DFT results

Task: estimate the r2SCAN+rVV10 result for a slab model of the orthorhombic Pca21 Hf0.5Zr0.5O2 (111) surface (free-standing, 8 cation layers) (polar c axis, alternating Hf/Zr planes, 4 × (O → 2 F) per 45 Å² surface cell on each side) (remark: not checked against measurements).
Answer: mean bond length of F bound to 2 cations (inside the film) 2.15 Å and mean Bader charge of F bound to 2 cations (inside the film) -0.79 e